First-principles data

the reaction AlH3(N(CH3)3)* → AlH3* + N(CH3)3* on Mo(110) precovered with 14.3 Al per nm², 1.12 nm² cell by harmonic transition-state theory on optB88-vdW//rev-vdW-DF2 (remark: the same calculation in rev-vdW-DF2 missed its lab check on clean surfaces' barriers; may be too fast, as any rise to the separated fragments isn't counted) → log10 k$_{f}$(200 °C) in s⁻¹ 7.7, log10 k$_{f}$(300 °C) in s⁻¹ 8.8, log10 k$_{f}$(400 °C) in s⁻¹ 9.6, log10 of the reactive sticking probability at 300 °C 0.0
Al(Me-amd)(C$_{2}$H$_{5}$) dissociation on Al-terminated NiAl(100) (Al(Me-amd)(C$_{2}$H$_{5}$)* → Al(C$_{2}$H$_{5}$)* + Me-amd*), Me-amd: N,N'-dimethylacetamidinate by harmonic transition-state theory on rev-vdW-DF2 (remark: this method missed its lab check on barriers) → log10 k$_{f}$(200 °C) in s⁻¹ 5.0, log10 k$_{f}$(300 °C) in s⁻¹ 6.6, log10 k$_{f}$(400 °C) in s⁻¹ 7.7, base-10 logarithm of the per-site reverse rate constant in s⁻¹ at 300 °C and unit coverages 4.8
surface reaction MoI$_{4}$(ads) + H(ads) → MoI$_{3}$(ads) + HI(ads) on Si-terminated hexagonal MoSi$_{2}$(10$\bar{1}$1) by harmonic transition-state theory on r2SCAN+rVV10//rev-vdW-DF2 (remark: the same calculation in rev-vdW-DF2 missed its lab check on barriers; the surface itself rearranges; the path's real top is probably higher; only an estimate, as no saddle converged; further bonds break past the saddle) → log₁₀(k$_{1}$/s⁻¹), forward step, per site with θ = 1 for each adsorbed reactant, T = 200 °C 0.2, log₁₀(k$_{1}$/s⁻¹), forward step, per site with θ = 1 for each adsorbed reactant, T = 300 °C 2.6, log₁₀(k$_{1}$/s⁻¹), forward step, per site with θ = 1 for each adsorbed reactant, T = 400 °C 4.3, base-10 logarithm of the per-site reverse rate constant in s⁻¹ at 300 °C and unit coverages 12.0
the reaction Al(N(CH3)2)* → Al* + N(CH3)2* on Al/Rh-terminated RhAl(110) precovered with 5.9 P per nm², 1.01 nm² cell by harmonic transition-state theory on rev-vdW-DF2 (remark: this method missed its lab check on clean surfaces' barriers; the surface itself rearranges; the barrier may be too high, as the path starts above the reactants' lowest state) → log10 k$_{f}$(200 °C) in s⁻¹ -0.9, log10 k$_{f}$(300 °C) in s⁻¹ 1.6, log10 k$_{f}$(400 °C) in s⁻¹ 3.4, base-10 logarithm of the per-site reverse rate constant in s⁻¹ at 300 °C and unit coverages 10.1